When a neutral Ni interstitial in 1T-NiTe2 (P-3m1) (27-atom cell, Ni-rich) is calculated with DFT (PBEsol), the defect formation energy is -0.1 eV. When a neutral Ru-on-Y antisite in YRu2Si2 (I4/mmm) (25-atom cell, from the pure elements) is calculated with PET-OMat-S (machine-learned potential), the defect formation energy is 4.5 eV. When a neutral K vacancy defect (Vac(K)) (next to 6 Cl) in K3Cl2Br (No. 187) (24-site supercell, all Δμ = 0 relative to the elemental phases) is calculated with PW91 (remark: doubtful: it includes the strain energy of another functional's geometry), the defect formation energy is 4.7 eV. When neutral antisite Si on the Pt sublattice (Si(Pt)) (site 3 of 3) in IrPt3Si4 (No. 6) (32-site supercell, all Δμ = 0 relative to the elemental phases) is calculated with DFT (PBE), the defect formation energy is 3.0 eV. When neutral antisite Ti on the Si sublattice (Ti(Si)) in TiSiC2 (No. 156) (36-site supercell, all Δμ = 0 relative to the elemental phases) is calculated with DFT (PBEsol), the defect formation energy is -0.5 eV. When a neutral Ge vacancy defect (Vac(Ge)) in Ge3Si3N8 (No. 146) (28-site supercell, all Δμ = 0 relative to the elemental phases) is calculated with DFT (PBEsol) (remark: doubtful: it includes the strain energy of another functional's geometry), the defect formation energy is 8.5 eV. When a neutral Ge vacancy defect (Vac(Ge)) (site 10 of 10) in Ge5Si3 (No. 1) (32-site supercell, μ_Si at the Si-rich limit) is calculated with r2SCAN meta-GGA (remark: doubtful: it includes the strain energy of another functional's geometry), the defect formation energy is 2.9 eV. We ran DFT (PBEsol) on a neutral Zr vacancy defect (Vac(Zr)) (site 2 of 2) in HfZr2TiN4 (No. 25) (32-site supercell, all Δμ = 0 relative to the elemental phases) and found that its defect formation energy is 3.6 eV. We ran r2SCAN meta-GGA on a neutral Li interstitial (Li(i)) in RuTe2 (No. 205) (24-site supercell, μ_Te at the Te-rich limit) and found that its defect formation energy is 0.8 eV. When a neutral single vacancy (Vac(C)) (site 2 of 2) in C (No. 166) (36-site supercell, all Δμ = 0 relative to the elemental phases) is calculated with LCBOP (force field) (remark: doubtful: it includes the strain energy of another functional's geometry), the defect formation energy is 7.9 eV. When a neutral Si vacancy defect (Vac(Si)) (next to 3 Mo, 5 Si and 2 W) in WMoSi4 (No. 65) (48-site supercell, all Δμ = 0 relative to the elemental phases) is calculated with PET-OMat-S (machine-learned potential), the defect formation energy is 2.0 eV. We ran revTPSS on a neutral O vacancy defect (Vac(O)) in MgHfO3 (No. 161) (40-site supercell, all Δμ = 0 relative to the elemental phases) (remark: doubtful: it includes the strain energy of another functional's geometry) and found that its defect formation energy is 6.8 eV. When a neutral As vacancy defect (Vac(As)) (site 4 of 4) in Ga3AlAs4 (No. 1) (+1% biaxial strain in the (001) plane (cubic {311}), 32-atom supercell, referenced to the pure elements) is calculated with DFT (PBEsol), the defect formation energy is 3.4 eV. We ran vdW-DF-cx on a neutral Si interstitial in GeSiS4 (I-4) (30-atom cell, from the pure elements) (remark: doubtful: it includes the strain energy of another functional's geometry) and found that its defect formation energy is 1.6 eV. We ran PBE+D3(BJ) on a neutral Bi vacancy defect (Vac(Bi)) in BiSbTe3 (No. 160) (35-site supercell, all Δμ = 0 relative to the elemental phases) and found that its defect formation energy is 2.2 eV. We ran BLYP on a neutral W vacancy (next to 6 Ge and 4 Si) in W4Ge3Si5 (Amm2) (24-atom cell, from the pure elements) (remark: doubtful: it includes the strain energy of another functional's geometry) and found that its defect formation energy is 1.3 eV. When neutral antisite Ga on the Al sublattice (Ga(Al)) (site 2 of 2) in GaAl2InO6 (No. 146) (40-site supercell, all Δμ = 0 relative to the elemental phases) is calculated with r2SCAN meta-GGA, the defect formation energy is 3.1 eV. When a neutral Ti vacancy defect (Vac(Ti)) (site 6 of 7) in HfTi7Si8 (No. 6) (32-site supercell, all Δμ = 0 relative to the elemental phases) is calculated with MACE-MPA-0 (machine-learned potential), the defect formation energy is 3.1 eV. We ran MS2 on a neutral Ga vacancy in zinc-blende GaP (F-43m) (32-atom cell, Ga-rich) (remark: doubtful: it includes the strain energy of another functional's geometry) and found that its defect formation energy is 4.5 eV. We ran vdW-DF-C09 on a neutral C vacancy defect (Vac(C)) (next to 4 Hf and 2 Zr) in Hf3ZrC4 (No. 65) (32-site supercell, all Δμ = 0 relative to the elemental phases) (remark: doubtful: it includes the strain energy of another functional's geometry) and found that its defect formation energy is 1.6 eV. When a neutral S vacancy defect (Vac(S)) in Zn2SSe (No. 115) (32-site supercell, all Δμ = 0 relative to the elemental phases) is calculated with MACE-MPA-0+D3(BJ) (machine-learned potential), the defect formation energy is 4.0 eV. When a neutral O vacancy defect (Vac(O)) in Ba2LaTaO6 (No. 148) (40-site supercell, all Δμ = 0 relative to the elemental phases) is calculated with r2SCAN meta-GGA, the defect formation energy is 6.8 eV. When a neutral Ge vacancy defect (Vac(Ge)) (site 2 of 2) in Ge3SiO8 (No. 5) (24-site supercell, all Δμ = 0 relative to the elemental phases) is calculated with PBEsol+D3(BJ), the defect formation energy is 8.1 eV. We ran MACE-MPA-0 (machine-learned potential) on a neutral Si vacancy defect (Vac(Si)) (site 3 of 5) in Ge3Si5 (No. 156) (32-site supercell, μ_Si at the Si-rich limit) and found that its defect formation energy is 2.3 eV.